Simulation summary

bare β-Si3N4 (0001) surface, surface Si atom (bonded to 3 N, and to C of the adsorbate; 0.2 Å below the adsorbate-free surface's top heavy atom) beside reacted HfCp(NMe2)3 (split into C11H22HfN3 (on N and Si) and H (on N)), 0.67 nm⁻² coverage; r2SCAN ΔSCF on r2SCAN+rVV10 geometries (remark: its lab check passed, but had no case like this; the surface is metastable, as it has a lower form; other products may be lower); Si 2p3/2 BE (vs. E_vac of the adsorbate-free surface, one-point calibration to experiment): 106.07 eV; Si 2p3/2 chemical shift referenced to the substrate's own Si 2p3/2 line: -0.73 eV; Si 2p3/2 XPS shift due to initial-state effects, measured from the substrate's own peak: -0.64 eV; core-hole screening contribution to the Si 2p3/2 BE shift relative to the substrate signal: -0.09 eV
monoclinic zirconia, C_O-Mg_Zr pair, -1 charge state, spin-1/2, at the O site with 3 Zr neighbors at an average distance of 2.09 Å, near-C1 symmetry; HSE06 (remark: this charge is never the stable one); spin population summed over all C atoms: 0.60 electrons; spin population summed over all Mg atoms: 0.00 electrons; spin population summed over all O atoms: 0.23 electrons; spin population summed over all Zr atoms: 0.17 electrons
a-InGaZnO (In:Ga:Zn = 1:4:1), Ga atom (bonded to 4 O; 2.91 Å from the defect) at interstitial H (charge -1; as H on metal; nearest metals Zn at 1.6 Å, Ga at 1.8 Å, Ga at 2.4 Å, Ga at 2.8 Å and Ga at 2.9 Å); LAK on r2SCAN geometries (remark: such values missed their lab check; a learned potential made the glass; usually not the lowest form at this charge; includes a lasting rearrangement of the glass); ⁷¹Ga quadrupolar coupling constant C_Q: -13.3 MHz
the gas-phase ligand exchange PtH2F4 + BH3 → PtH3F3 + BH2F; PBE0-D3(BJ)//ωB97X-D3(BJ) (remark: not checked against measurements; a species has a lower, rearranged form; strong spin-orbit coupling is left out); ΔH_rxn at 298 K: 73.1 kJ mol⁻¹
short-circuited capacitor of tetragonal P4mm KNbO3(001) with Ru-terminated RuAl(001) electrodes, 16 cation planes, lower termination NbO2, upper termination KO, CsCl-structured RuAl electrodes epitaxially strained to the film, no intermixing, single domain, P away from the lower interface; PBEsol with a finer k-mesh on r2SCAN+rVV10 geometries (remark: the same calculation in HSE06 missed its lab check; the electrode is strained by up to 5.8%; sensitive to the k-mesh; carriers spilled into the film in r2SCAN+rVV10, so barriers and fields reflect a pinned band edge, not the interface); Schottky barrier for electrons Φ_Bn (P away from the contact): 0.30 eV; electron injection barrier at the electrode to which the polarization points: -0.19 eV; hole injection barrier at the electrode from which the polarization points away: 1.24 eV; E_F − E_V at the interface that the polarisation points towards: 1.73 eV
Ni(111) with an adatom, reaction NiCl2(PMe3)* → NiCl2(PMe3)(g) at the added Ni atom (originally bonded to 3 Ni), 1.30 nm² cell; rev-vdW-DF2//r2SCAN+rVV10 (remark: not checked against measurements; a state may be metastable; a structure isn't fully relaxed; another spin state is close in energy); desorption energy (E_des) of the etch product: 2.98 eV
regular Si–O bond near the SiO2/Si0.75Ge0.25(001) interface, with the Si0.75Ge0.25 strained to Si, 0.8 Å into the amorphous SiO2 from interface 1, total charge 0, reaction: among the atoms of Si-O + HCl, a step that breaks Cl-H and forms Si-Cl and O-H; RPBE + transition-state theory with a kT/h prefactor (remark: one path at one site in one model; a more direct path may be much lower; not checked against measurements); log10(k_forward [s⁻¹]), ZPE included, at 125 °C: -3.3; log10(k_forward [s⁻¹]), ZPE included, at 400 °C: 3.5
amorphous La2Si2O7 with one added Ga atom, charge state +1, E_F at midgap, averaged over the lowest-energy site of each cell; DD-PBE0 on r2SCAN geometries (remark: not checked against measurements; a learned potential made the glass); solution energy relative to a free Ga atom: -2.33 eV
bare CoSi2(111), ending in a Si-Co-Si trilayer, ordered monolayer of the carboxylic acid C5H10O2 (R-COOH → RCOO* + ½ H2, R = butyl), 4.1 × 10¹⁴ molecules/cm², 2 per cell; optB88-vdW on rev-vdW-DF2 geometries (remark: not checked against measurements; noisy by about 0.05 eV); surface work function prior to functionalisation: 5.31 eV
MoN (molybdenum mononitride) (Pnma, no. 62), F diffusing interstitially; PBEsol on rescaled r2SCAN geometries (remark: not checked against measurements; the small cell strains the saddle, raising its energy); diffusion barrier along [010] without ZPE correction: 1.77 eV; migration energy E_m along [010] including r2SCAN ZPE: 1.75 eV
the reaction HfF4(g) + 3/2 (CH3)3CNH2(g) → HfN(s) + CH3C(CH2)CH3(g) + 1/2 CH3C(CH3)NH(g) + 1/4 C2H4(g) + 4 HF(g); RPBE//rev-vdW-DF2 (remark: this method missed its lab check, putting depositions too far uphill); electronic reaction energy ΔE_r: 5.37 eV; Gibbs free energy of reaction at 200 °C and 1 bar partial pressure of each gas: 2.97 eV; Gibbs free energy of reaction at 300 °C and 1 bar partial pressure of each gas: 2.52 eV; Gibbs free energy of reaction at 400 °C and 1 bar partial pressure of each gas: 2.08 eV
rock-salt AlN co-doped with 12.5 at.% Li and 25 at.% Hf (cation basis), cell and ions relaxed to zero stress, single Al30Hf12Li6N48 SQS cell; PBEsol (remark: not checked against measurements); cell parameter a: 4.235 Å